Calculated properties

Crystal, Space group, Theory, DOS within ~0.4 eV of EF [states/eV per atom]
monoclinic Sc4RuPd2Zn, No. 12, SG4, 0.604
hexagonal Sc4InGeC2, No. 187, SCAN+rVV10, 0.360